DFT results

- amorphous HfO2 with 6.7 OH per nm², (cyclopentadienyl)trimethoxohafnium adsorbed on a full inhibitor layer of aniline (bound by aniline + OH* → C6H6N* + H2O; 4.2 per nm²), 1.19 nm² cell: transition-state theory on ωB97M-V//r2SCAN+rVV10 (remark: not checked against measurements; one patch of a glass that a learned potential made; with estimated vibrations) Arrhenius activation energy of molecular desorption at 250 °C 0.70 eV, log10 of the rate coefficient for molecular desorption in s⁻¹ at 150 °C 9.9, log10 of the rate coefficient for molecular desorption in s⁻¹ at 250 °C 11.6, log10 of the rate coefficient for molecular desorption in s⁻¹ at 350 °C 12.6
- bare tungsten(110), dichlorobis(cyclopentadienyl)hafnium adsorbed on a full inhibitor layer of aniline (bound by aniline → C6H6N* + ½ H2; 2.7 per nm²), less one molecule per cell,, simulation cell cross-section 1.48 nm²: transition-state theory on r2SCAN+rVV10 (remark: not checked against measurements; with estimated vibrations) Arrhenius activation energy of molecular desorption at 250 °C 1.56 eV, log10(ν_des / s⁻¹) for desorption of the intact molecule at 250 °C 18.8, log10 of the rate coefficient for molecular desorption in s⁻¹ at 150 °C 0.1, log10 of the rate coefficient for molecular desorption in s⁻¹ at 250 °C 3.7, log10 of the rate coefficient for molecular desorption in s⁻¹ at 350 °C 6.1
- clean TiN(100), tricarbonyl(trimethylenemethane)ruthenium adsorbed on a full inhibitor layer of (dimethylamino)dimethyl(octyl)silane (bound by SiMe2(nOct)(NMe2) → SiC12H28N* + ½ H2; 1.1 per nm²), less one molecule per cell,, simulation cell cross-section 1.78 nm²: transition-state theory on r2SCAN+rVV10 (remark: not checked against measurements; its electronic state is in doubt; with estimated vibrations) Arrhenius activation energy of molecular desorption at 250 °C 1.72 eV, log10(ν_des / s⁻¹) for desorption of the intact molecule at 250 °C 19.7, log10 of the rate coefficient for molecular desorption in s⁻¹ at 150 °C -0.8, log10 of the rate coefficient for molecular desorption in s⁻¹ at 250 °C 3.1, log10 of the rate coefficient for molecular desorption in s⁻¹ at 350 °C 5.8
- amorphous SiO2 with 4.1 OH per nm², dicarbonyl(cyclopentadienyl)(ethyl)ruthenium adsorbed on a full inhibitor layer of bis(dimethylamino)dimethylsilane (bound by SiMe2(NMe2)2 + H* → SiC4H12N* + C2H7N; 2.1 per nm²), 1.45 nm² cell: transition-state theory on optB88-vdW//r2SCAN+rVV10 (remark: not checked against measurements; one patch of a glass that a learned potential made; the slab has a lower form; with estimated vibrations) Arrhenius activation energy of molecular desorption at 250 °C 0.90 eV, log10 of the rate coefficient for molecular desorption in s⁻¹ at 150 °C 7.2, log10 of the rate coefficient for molecular desorption in s⁻¹ at 250 °C 9.2, log10 of the rate coefficient for molecular desorption in s⁻¹ at 350 °C 10.6